DFT results

MEAM (force field) gives MnCo3 (Pmmm, No. 47) a softest optical mode frequency at q = 0 (negative if unstable) of 131.7 1/cm.
DFT (PBE) gives In3Ga2As3Sb2 (R3m) a softest optical mode frequency at q = 0 (negative if unstable) of 27.86 1/cm.
DFT (PBEsol) predicts that Ta2AsP (Imm2, No. 44) has a softest optical mode frequency at q = 0 (negative if unstable) of 131.0 1/cm.
DFT (PBEsol) predicts that InAl2PAs2 (Cm, No. 8) has a softest optical mode frequency at q = 0 (negative if unstable) of 68.00 1/cm.
DFT (PBEsol) gives InGaAsBi (R3m) a softest optical mode frequency at q = 0 (negative if unstable) of 32.85 1/cm.
DFT-LDA gives CoAg (P-6m2, No. 187) a softest optical mode frequency at q = 0 (negative if unstable) of 105.6 1/cm.
PET-OMat-S (machine-learned potential) predicts that TiTa2Ru3 (P4/mmm) has a softest optical mode frequency at q = 0 (negative if unstable) of 36.14 1/cm.
rev-vdW-DF2 gives BN (P-6m2, No. 187) a softest optical mode frequency at q = 0 (negative if unstable) of 48.79 1/cm.
MACE-MPA-0 (machine-learned potential) predicts that Ga3NPAs (Cm) has a softest optical mode frequency at q = 0 (negative if unstable) of 86.28 1/cm.
DFT (PBEsol) predicts that MnSiSb2 (P3m1, No. 156) has a softest optical mode frequency at q = 0 (negative if unstable) of 32.47 1/cm.
MACE-MPA-0+D3(BJ) (machine-learned potential) predicts that NbOBrI (C2, No. 5) has a softest optical mode frequency at q = 0 (negative if unstable) of 52.20 1/cm.
EAM (force field) predicts that TiMoCu2 (Pmn2_1, No. 31) has a softest optical mode frequency at q = 0 (negative if unstable) of -76.84 1/cm.
DFT-LDA predicts that YBiI6 (R3) has a softest optical mode frequency at q = 0 (negative if unstable) of 36.48 1/cm.
MACE-MPA-0+D3(BJ) (machine-learned potential) predicts that InCu3O2 (P2, No. 3) has a softest optical mode frequency at q = 0 (negative if unstable) of 20.51 1/cm.
PET-MAD-S 1.6+D3(BJ) (machine-learned potential) predicts that CsRbTiF6 (P3m1, No. 156) has a softest optical mode frequency at q = 0 (negative if unstable) of 62.24 1/cm.
PBE+D3 gives Al2PbGeI2 (P3m1) a softest optical mode frequency at q = 0 (negative if unstable) of 38.25 1/cm.